Simulation summary

RbKCd2Cl4Br2 in I4/mmm was studied in HSE (remark: doubtful: the cell and its end members may not have kept one structure), where its mixing enthalpy with respect to P4/mmm KCdCl2Br and P4/mmm RbCdCl2Br equals 0.147 meV atom⁻¹.